MACE-MPA-0 (machine-learned potential) predicts that In2 Pb1 Rb2 Sn1 (space group P4mm, no. 99) (applied [001]–[110] shear of +3.6%) has an energy relative to the unstrained structure of 0.923 meV/atom and a σ_shear of 0.219 GPa.
PET-OMAD-S (machine-learned potential) gives B2 CoGa (space group Pm-3m) (+2% uniaxial strain along [001], other dimensions held) an energy relative to the unstrained structure of 2.805 meV/atom and a uniaxial tensile stress (negative in compression) of 3.727 GPa.
DFT (PBEsol) gives Al2 As5 Ga2 In1 (space group Cm, no. 8) (+2.4% isotropic strain within the (010) plane) an energy relative to the unstrained structure of 11.68 meV/atom and an average in-plane stress (tensile positive) of 3.201 GPa.
PET-OMAD-S (machine-learned potential) gives Cd2I3Cl3 (space group C2) (+1% biaxial strain in the (001) plane) an energy relative to the unstrained structure of 0.172 meV/atom and an average in-plane stress (tensile positive) of 0.062 GPa.
N12 predicts that As1 Cd1 P1 Sn1 (space group I2_12_12_1, no. 24) (-1% isotropic strain within the (100) plane) has an energy relative to the unstrained structure of 1.503 meV/atom and an average in-plane stress (tensile positive) of -0.832 GPa.
MACE-MPA-0 (machine-learned potential) gives Bi2O2Te (space group I4/mmm) (+1.6% biaxial strain in the (110) plane) an energy relative to the unstrained structure of 4.987 meV/atom and an average in-plane stress (tensile positive) of 2.342 GPa.
MACE-MPA-0 (machine-learned potential) predicts that C1 Ge1 Si10 (space group P3m1, no. 156) (-3% (0001) biaxial strain, out-of-plane dimension fixed) has an energy relative to the unstrained structure of 21.80 meV/atom and an average in-plane stress (tensile positive) of -6.441 GPa.
MEAM (force field) predicts that Fe2 Mn1 (space group Cmcm, no. 63) (-2.4% isotropic strain within the (100) plane) has an energy relative to the unstrained structure of 7.685 meV/atom and an average in-plane stress (tensile positive) of -4.160 GPa.
optB88-vdW gives α-PbO (space group P4/nmm, no. 129) (-1.5% isotropic strain within the (110) plane) an energy relative to the unstrained structure of 3.063 meV/atom and an average in-plane stress (tensile positive) of -1.370 GPa.
DFT (PBEsol) predicts that YInGa2N4 (space group I-4) (-3.6% biaxial strain in the (001) plane) has an energy relative to the unstrained structure of 15.47 meV/atom and an average in-plane stress (tensile positive) of -5.314 GPa.
r2SCAN meta-GGA predicts that Cu4 Ge1 Hg2 S8 Si1 (space group Pm, no. 6) (-1% uniaxial deformation along [100]) has an energy relative to the unstrained structure of 0.758 meV/atom and a uniaxial tensile stress (negative in compression) of -1.239 GPa.
Tersoff (force field) predicts that wurtzite GaN (space group P6_3mc, no. 186) (+1% isotropic strain within the (10-10) plane) has an energy relative to the unstrained structure of 2.595 meV/atom and an average in-plane stress (tensile positive) of 3.646 GPa.